Calculated properties

Compound  Symmetry  Theory  Remark  ΔH_mix relative to Pb2ZrTiO6 (I4mm) and Sn2ZrTiO6 (I4mm) [meV per atom]
SnPbZrTiO6  Imm2, no. 44  GGA-PBE  doubtful: it includes the strain energy of another functional's geometry  -0.428